DFT results

At the r²SCAN level, the 119Sn Mössbauer resonance in Y4Ni2SnGe4 (C2/m) shows an isomer shift at Sn nuclei (CaSnO3 or SnO2 standard) of 2.01 mm/s, a Sn quadrupole splitting of 1.62 mm/s, a principal component of the electric field gradient at the tin site of -19.4 ×10²¹ V/m² and a tin electric field gradient (EFG) asymmetry parameter of 0.27. At the r²SCAN level, the 119Sn Mössbauer resonance in ZrAgInSn (Pmmm) shows an isomer shift at Sn nuclei (CaSnO3 or SnO2 standard) of 1.96 mm/s, a Sn quadrupole splitting of -1.85 mm/s, a principal component of the electric field gradient at the tin site of 22.0 ×10²¹ V/m² and a tin electric field gradient (EFG) asymmetry parameter of 0.28. According to r2SCAN+rVV10, the 119Sn Mössbauer spectrum of BiSnSe3 (P21/m) has an isomer shift at Sn nuclei (CaSnO3 or SnO2 standard) of 2.73 mm/s, a Sn quadrupole splitting of 0.10 mm/s, a principal component of the electric field gradient at the tin site of 1.09 ×10²¹ V/m² and a tin electric field gradient (EFG) asymmetry parameter of 0.98. According to r²SCAN, the 119Sn Mössbauer resonance in ordered RhSn0.25Ge0.75 (Pm) has an isomer shift at Sn nuclei (CaSnO3 or SnO2 standard) of 1.72 mm/s, a Sn quadrupole splitting of 0.93 mm/s, a principal component of the electric field gradient at the tin site of -11.1 ×10²¹ V/m² and a tin electric field gradient (EFG) asymmetry parameter of 0.28. According to r²SCAN, the 119Sn Mössbauer resonance in Cu2TiSn (P4/mmm) has an isomer shift at Sn nuclei (CaSnO3 or SnO2 standard) of 1.67 mm/s, a Sn quadrupole splitting of -1.48 mm/s, a principal component of the electric field gradient at the tin site of 17.9 ×10²¹ V/m² and a tin electric field gradient (EFG) asymmetry parameter of 0.00. At the r²SCAN level, the 119Sn Mössbauer resonance in NbRuCuSn (F-43m) shows an isomer shift at Sn nuclei (CaSnO3 or SnO2 standard) of 1.16 mm/s and a Sn quadrupole splitting of 0.00 mm/s. According to r²SCAN, the 119Sn Mössbauer resonance in Ni5SnB (P4/mmm) has an isomer shift at Sn nuclei (CaSnO3 or SnO2 standard) of 1.31 mm/s, a Sn quadrupole splitting of -0.04 mm/s, a principal component of the electric field gradient at the tin site of 0.48 ×10²¹ V/m² and a tin electric field gradient (EFG) asymmetry parameter of 0.00. At the r2SCAN+rVV10 level, the 119Sn Mössbauer resonance in SnP2S6 (R3) shows an isomer shift at Sn nuclei (CaSnO3 or SnO2 standard) of 1.28 mm/s, a Sn quadrupole splitting of 0.13 mm/s, a principal component of the electric field gradient at the tin site of -1.59 ×10²¹ V/m² and a tin electric field gradient (EFG) asymmetry parameter of 0.00.